Bi3GaTe6 (C2/m) by r2SCAN+rVV10 → mass density 7.02 g/cm3, ΔE vs. competing phases 15 meV per atom, E_coh 2.85 eV per atom, total DOS at the Fermi energy 0.05 per eV per atom
BeGaSiP3 (No. 1) by r2SCAN+rVV10 → mass density 3.12 g/cm3, ΔE vs. competing phases 10 meV per atom, E_coh 4.19 eV per atom
BaMgVF6 (P2/m) by r2SCAN+U → mass density 4.46 g/cm3, ΔE vs. competing phases 69 meV per atom
SrMo2O6 (Pmma) by r²SCAN → mass density 4.54 g/cm3, ΔE vs. competing phases 229 meV per atom, E_coh 5.67 eV per atom
MgCd2As2 (magnesium cadmium arsenide) (No. 164) by r2SCAN+rVV10 → mass density 6.03 g/cm3, ΔE vs. competing phases 24 meV per atom, E_coh 2.46 eV per atom
Zn3SnO5 (zinc tin oxide) (No. 194), non-spin-polarized by r²SCAN → mass density 6.00 g/cm3, E_coh 3.98 eV per atom, total DOS at the Fermi energy 0.066 per eV per atom
AgMg2(PO4)2 (No. 2) by r²SCAN → mass density 3.78 g/cm3, ΔE vs. competing phases 10 meV per atom, E_coh 5.13 eV per atom
ZnGa2TiO6 (zinc gallium titanium oxide) (No. 8), non-spin-polarized by r²SCAN → mass density 5.55 g/cm3, E_coh 5.25 eV per atom
ZnSnO (R3m) by r2SCAN+rVV10 → mass density 6.65 g/cm3, ΔE vs. competing phases 243 meV per atom, E_coh 3.53 eV per atom, total DOS at the Fermi energy 0.19 per eV per atom
SrTiInSi2 (strontium titanium indium silicide) (No. 31) by r²SCAN → mass density 4.21 g/cm3, ΔE vs. competing phases 305 meV per atom, E_coh 3.97 eV per atom, total DOS at the Fermi energy 0.59 per eV per atom
Li3SrGaSe4 (lithium strontium gallium selenide) (No. 62) by r²SCAN → mass density 3.70 g/cm3, E_coh 3.61 eV per atom
In7Si (indium silicide) (No. 11) by PBEsol → mass density 6.73 g/cm3, total DOS at the Fermi energy 0.38 per eV per atom
Cu4AlP2 (Amm2) by r2SCAN+rVV10 → mass density 5.52 g/cm3, ΔE vs. competing phases 23 meV per atom, E_coh 4.15 eV per atom, total DOS at the Fermi energy 0.25 per eV per atom
In2SnS5 (indium tin sulfide) (No. 2) by r2SCAN+rVV10 → mass density 4.55 g/cm3, E_coh 3.66 eV per atom
HfTe2 (hafnium telluride) (No. 166) by rev-vdW-DF2 → mass density 7.85 g/cm3, total DOS at the Fermi energy 0.318 per eV per atom
Ta-Rh-Zn compound Ta2RhZn (No. 129), non-spin-polarized by r²SCAN → mass density 13.93 g/cm3, E_coh 6.07 eV per atom, total DOS at the Fermi energy 0.433 per eV per atom
GaSiSb (No. 143) by r2SCAN+rVV10 → mass density 4.71 g/cm3, ΔE vs. competing phases 56 meV per atom, E_coh 3.63 eV per atom, total DOS at the Fermi energy 0.03 per eV per atom
cubic Ti2C by r²SCAN → mass density 4.47 g/cm3, E_coh 6.41 eV per atom, total DOS at the Fermi energy 0.376 per eV per atom
ZnHfO3 (Pca21) by r²SCAN → mass density 8.53 g/cm3, ΔE vs. competing phases 30 meV per atom, E_coh 6.18 eV per atom
InGeSi (No. 109) by r²SCAN → mass density 4.70 g/cm3, ΔE vs. competing phases 183 meV per atom, E_coh 3.47 eV per atom, total DOS at the Fermi energy 0.25 per eV per atom
Lu2Zn2O5 (lutetium zinc oxide) (No. 88) by r²SCAN → mass density 8.05 g/cm3, E_coh 5.67 eV per atom
V-Fe-Zn compound V3Fe5Zn2 (No. 99) by r²SCAN → mass density 7.27 g/cm3, ΔE vs. competing phases 59 meV per atom, E_coh 4.09 eV per atom, total DOS at the Fermi energy 0.53 per eV per atom
Ir-Cu compound Ir3Cu5 (No. 194) by r²SCAN → mass density 14.51 g/cm3, ΔE vs. competing phases 105 meV per atom, E_coh 5.00 eV per atom, total DOS at the Fermi energy 0.72 per eV per atom
SnSb2O7 (No. 14) by r2SCAN+rVV10 → mass density 6.80 g/cm3, ΔE vs. competing phases 2 meV per atom, E_coh 4.53 eV per atom